{"compound": "Ca₂La₄Ni₃N₆", "space_group": "Immm", "method": "r2SCAN", "remark": "the magnetic order is undecided", "largest local moment [Bohr magnetons]": 0.53, "saturation magnetisation μ_0M_s [T]": 0.00, "magnitude of the spin polarisation of the Fermi-level density of states [%]": 0.00, "lowest energy among non-FM spin configurations, referenced to FM [meV per magnetic atom]": -2.4}